crystal & theory & remark & reaction energy relative to isolated adsorbed species, without coadsorbate interactions [eV] \\
\hline
CCH$_2$CH$_2$CCCHCHC* + O* → CCHCH$_2$CCCHCHC* + OH* on Ru(0001) & optB88-vdW//rev-vdW-DF2 & not checked against measurements & 0.62 \\